Computed values

Formula & Space group & Theory & Remark & Result \\
\hline
MgIn2CuAl3Ge2 & No. 38 & PBEsol & - & reflectance at 589 nm 78.08 %; index of refraction at 589 nm 2.852; imaginary part of the refractive index at 589 nm 6.100; index of refraction at 193 nm 0.327; imaginary part of the refractive index at 193 nm 2.165 \\
VNi2Ga & Fm-3m & PBEsol & doubtful: two programs disagree under PBEsol & reflectance at 589 nm 53.33 %; index of refraction at 589 nm 4.749; imaginary part of the refractive index at 589 nm 2.766; imaginary part of the refractive index at 193 nm 1.906 \\
Zr3Fe2Cu & No. 123 & r²SCAN & - & reflectance at 589 nm 54.14 %; index of refraction at 589 nm 3.389; imaginary part of the refractive index at 589 nm 3.208; index of refraction at 193 nm 1.094; imaginary part of the refractive index at 193 nm 2.566 \\
ZrTi5Fe4Cu2 & I4/mmm & PBEsol & - & reflectance at 589 nm 54.10 %; index of refraction at 589 nm 3.705; imaginary part of the refractive index at 589 nm 3.186; index of refraction at 193 nm 0.851; imaginary part of the refractive index at 193 nm 2.400 \\